DFT results

At the DFT-PBEsol level, Ti cluster with 6 atoms on Ti(0001) (lowest-energy non-flat-lying structure) (remark: the program warned about an electronic state; the slab's magnetism may be an artefact) shows a shortest intracluster Ti–Ti distance of 2.50 angstrom, a d$_{min}$(Ti_surf) of 2.55 angstrom, a cluster net spin magnetic moment from Hirshfeld analysis of 0.0 Bohr magnetons and an adhesion energy relative to the free cluster frozen in its supported geometry (positive = bound) of 17.62 eV.
At the r2SCAN with a full core hole level, an O atom (neighbours Zn at 1.96 Å (which has 3 O), Zn at 1.97 Å (4 O), In at 2.11 Å (5 O), In at 2.16 Å (5 O); 2.71 Å from the defect) at an O vacancy (charge 0; the missing O was bonded to 2 In and 2 Zn; nearest metals Zn at 1.7 Å, In at 1.8 Å, In at 2.0 Å, Zn at 2.4 Å and Zn at 3.1 Å) in a-InGaZnO (In:Ga:Zn = 5:1:6) (broadened by 1 eV, energy scale aligned to the experimental peak of ZnO) (remark: such values missed their lab check; a learned potential made the glass) shows an E$_{onset}$ (O K-edge, σ = 0.25 Mb) of 532.24 eV, an O K-edge absorption centroid position in the 528–548 eV window of 538.32 eV, a 1st peak energy in O K-XANES (of 4 peaks) of 533.8 eV, an O K-edge photoabsorption peak location (no. 2 of 4) of 536.5 eV, an energy of the 3rd of 4 peaks in the O K-edge XAS spectrum of 541.3 eV and an oxygen K-edge absorption peak energy (4th of 4 peaks) of 546.4 eV.
At the rev-vdW-DF2 level, a 5-layer stack of MoS2 in AbA BcB CbC AcA CaC stacking (sites lettered from the bottom, anions in capitals) (remark: not checked against measurements) shows a vacuum-aligned VBM (upper-side vacuum) of -5.493 eV and a conduction band edge with respect to the vacuum level above the slab of -4.559 eV.
At the r2SCAN ΔSCF level, Si on Zr's site in monoclinic ZrO2 (P21/c) (charge 0, atom: Zr with 7 O at 2.02 to 2.28 Å, 3.9 Å from the defect) (remark: such values missed their lab check, which had only other elements) shows a change in zirconium 3d binding energy from its perfect-crystal value of 0.37 eV, an initial-state Zr 3d binding-energy shift with respect to the pristine crystal of 0.40 eV and a core-hole screening component of the zirconium 3d XPS chemical shift vs. the defect-free crystal of -0.03 eV.
At the HISS level, missing O atom near the interface of amorphous Al$_{2}$O$_{3}$ with amorphous InGaZn$_{4}$O$_{7}$ (site with 2 Al and 1 Zn neighbors in amorphous Al$_{2}$O$_{3}$, 0.7 Å away from interface 1, electron chemical potential at the a-InGaZn$_{4}$O$_{7}$ VBM, with respect to O$_{2}$ molecules) (remark: one site in one model; includes a wider rearrangement of the stack; not converged with the cell's size; a lower structure may be missing; not checked against measurements) shows a formation energy (q = +2) of -1.66 eV.
According to PBE0-D3(BJ) on r2SCAN+rVV10 geometries, the reaction Si-N + H2S → Si-SH + H-N of one molecule with one Si-N bond in hydrogenated amorphous silicon carbonitride (SiCN:H) with 39% H (modelled as Si36N22C28H54) (at one 1.73 Å bond picked as typical, with the attacked Si bonded to 2 N and 2 C, and the leaving N to 1 H and 2 Si at angles of 121° and 123° to the bond) (remark: the glass is a bond-switching model; the attacked bond doesn't fully break) has a calculated E$_{g}$(Γ) at the transition state of 5.12 eV and a calculated E$_{g}$(Γ) of the product cell of 5.68 eV.
At the PBE0-D3(BJ)//ωB97X-D3(BJ) level, gaseous ZrEt4 (name: tetraethylzirconium) (remark: not checked against measurements) shows an ionisation energy (vertical) of 8.18 eV, an adiabatic ionisation energy to the rearranged cation of 7.05 eV, an adiabatic electron affinity of 0.08 eV and a vertical photodetachment energy of the anion of 0.60 eV.
At the HSE06 on r2SCAN+rVV10 geometries level, vacancy-containing SrTiO$_{3}$ perovskite (1 Sr-site and 1 O-site vacancy in 4 formula units) (stress-free, lowest-energy arrangement identified) (remark: not checked against measurements) shows an energy relative to 0.75 perovskite SrTiO3 + 0.25 rutile TiO2 of 454.5 meV per formula unit.
At the ωB97M(2)//PBE0-D3(BJ) level, the gas-phase reaction Mn(MeCp)(CO)3 + HF → MnF(CO)3 + MeCpH (remark: not checked against measurements; the saddle lies below the separated products; far from the other functionals; the barrier from the reactants' complex may be much higher) shows a ΔH^‡ at 298 K for one step, referenced to isolated reactants of 214.4 kJ/mol.
At the HSE06 on r2SCAN geometries level, an O atom (bonded to 3 In and 1 Ga; 3.25 Å from the defect) at an O vacancy (charge 0; the missing O was bonded to 2 In, 1 Ga and 1 Zn; nearest metals Ga at 1.5 Å, In at 1.9 Å, Zn at 2.0 Å, In at 2.6 Å and Ga at 3.0 Å) in a-InGaZnO (In:Ga:Zn = 3:1:2) (remark: such values missed their lab check; a learned potential made the glass) shows an electric quadrupole coupling constant C_Q of the O-17 nucleus of -2.66 MHz.
According to RPBE-D3//r2SCAN+rVV10, HF adsorbed on the amorphous InGaZnO$_{4}$ surface carrying 6.9 OH per square nanometre (coverage 0.86 per nm², reacted: split into F (on Ga) and H (on O), 1 F-H bond opened) (remark: not checked against measurements; one small patch, and a learned potential made the glass; the surface is metastable, as it has a lower form; other products may be lower) has a ΔE$_{ads}$, reactive, from the gas phase (exothermic < 0) of -1.56 eV.
According to rev-vdW-DF2, CH$_{2}$CHCH$_{2}$(ads) on O-precovered Mo(110) with an O areal density of 10.7 × 10^14 cm⁻² (slab cell with a surface area of 1.12 nm²) (remark: the layer rearranges into a higher form than its reference, and a lower one may exist; the layer has a lower arrangement that the search missed) has a shortest C–Mo bond length between adsorbate and surface of 2.26 angstrom, a longest intra-adsorbate C-H bond length of 1.11 angstrom and a maximum C-C bond length within the adsorbate of 1.48 angstrom.
At the r2SCAN+rVV10 level, the reaction Ge-S + HF → Ge-F + H-S of one molecule with one Ge-S bond in amorphous GeS2 (at one 2.27 Å bond picked as typical, with the attacked Ge bonded to 4 S, and the leaving S to 2 Ge at an angle of 82° to the bond) (remark: a learned potential made the glass) shows a ZPVE contribution to the reactant-complex energy (w.r.t. the infinitely separated molecule and glass) of 0.05 eV, a ZPE of the transition state minus that of the free gas and the empty glass of 0.02 eV and a zero-point vibrational energy correction to the reaction energy (isolated molecule and bare glass as reactants) of 0.02 eV.
According to HSE06 on r2SCAN geometries, an O atom (bonded to 3 In and 1 Zn at 2.04 to 2.33 Å) in amorphous In-Zn oxide (In:Zn = 1:2) (defect-free, quenched sample 2) (remark: such values missed their lab check; a learned potential made the glass) has an electric quadrupole coupling constant C_Q of the O-17 nucleus of -1.05 MHz.
According to r2SCAN molecular dynamics, one impact of a neutral 6.8 eV Xe atom on bare Pt(111) (incident at 45° from the normal, on a line that passes 0.92 Å from Pt at the top and 1.05 Å from Pt at the top, slab at 0 K) (remark: not checked against measurements; one trajectory, not a mean) has a number of broken bonds remaining in the slab of 0.00.
According to DFT-PBEsol, Ti at the coincidence interface of Ru(0001) with bcc Ta(110) (one solute atom per 0.76 nm², matched at 6:5 surface cells, rotated by 19.5°, Ta strained by 0.2% and -1.8%) (remark: not checked against measurements; an idealized interface, with no sites tried inside the Ta) has an impurity segregation energy from substitutional solution in bulk ruthenium, energetically most favourable site (negative if bound) of -0.23 eV.
According to HSE06 + transition-state theory with r2SCAN prefactors, an O vacancy holding one H in amorphous In-Ga-Zn oxide (In:Ga:Zn = 10:1:1) (mean over sites) (remark: a learned potential made the glass; not checked against measurements; in r2SCAN it would probably ionise first at some sites) has a common logarithm of the jump frequency in s⁻¹, lowest-barrier step from H on a metal to a hydroxyl group, charge +1, 100 °C of -0.8, a common logarithm of the jump frequency in s⁻¹, lowest-barrier step from H on a metal to a hydroxyl group, charge +1, 250 °C of 3.2 and a common logarithm of the jump frequency in s⁻¹, lowest-barrier step from H on a metal to a hydroxyl group, charge +1, 400 °C of 5.4.
According to rev-vdW-DF2, iron interstitial embedded in the layer of an unsupported 2H-MoSe$_{2}$ monolayer (remark: the same atoms are lower as another defect; not checked against measurements) has a binding energy of the free neutral atom to the sheet (positive if bound) of 1.72 eV.
According to HISS, Co$_\text{i}$ in α-Al$_{2}$O$_{3}$ (overall spin moment 0 μB when the defect charge is -1, 1 μB when it is -2) (remark: a lower electronic state was found; one vibration describes it poorly; from an extrapolated curve; such values missed their lab check) has a HR factor, q = -2, starting at the q = -1 geometry of 70.
According to RPBE//rev-vdW-DF2, a (02$\bar{2}$1)-oriented Ni$_{2}$Al$_{3}$ surface (P$\bar{3}$m1) (outer planes as cut: Ni/Ni/Al/Al2 at depths of 0.0/0.1/0.8/0.9 Å, axes: 4.0 × 4.0 × 4.9 Å) (remark: not checked against measurements) has a surface energy per unit area (at mid-range chemical potentials) of 2.1 J m-2.
According to DFT-PBEsol, m-ZrO$_{2}$ (space group P21/c) with substitutional Al at 6.25% of cation sites and F at 3.12% of anion sites (fully relaxed Zr$_{30}$Al$_{2}$O$_{62}$F$_{2}$ supercell, one special quasi-random structure) (remark: not checked against measurements) has a direction-averaged optical permittivity of 5.13.
At the rev-vdW-DF2 level, the elementary step AlHF* + * → AlF* + H* on W(110) (remark: this method puts whole depositions too far uphill) shows a surface reaction energy ΔE, each adsorbate in its own cell of -0.16 eV.
At the rev-vdW-DF2 level, Ti on Se's site in free-standing monolayer 1T-PtSe2 (remark: the same atoms are lower as another defect; such values missed their lab check) shows a (0/1+) thermodynamic transition level above the valence band edge of -0.21 eV, a (0/1+) thermodynamic transition level below the conduction band edge of 1.52 eV, a Fermi-level position of the +1/0 charge-state transition, with the vacuum level as zero of -6.07 eV, a (1-/0) thermodynamic transition level above the valence band edge of 1.33 eV, a (1-/0) thermodynamic transition level below the conduction band edge of -0.03 eV and a Fermi-level position of the 0/-1 charge-state transition, with the vacuum level as zero of -4.53 eV.
According to r2SCAN with HSE06 band edges, In$_\text{Sr}$ in Aurivillius-phase SrBi$_{2}$Ta$_{2}$O$_{9}$ (Cmc2$_{1}$) (growth conditions chosen to minimise the dopant's formation energy, chemical potentials of -1.26 eV (In) and -5.01 eV (Sr) referenced to the elements) (remark: not checked against measurements) has a formation energy (charge +1, Fermi level at VBM) of -1.42 eV, a formation energy (charge -1, Fermi level at VBM) of 5.08 eV and a formation energy for E$_{F}$ in the middle of the band gap of 0.46 eV.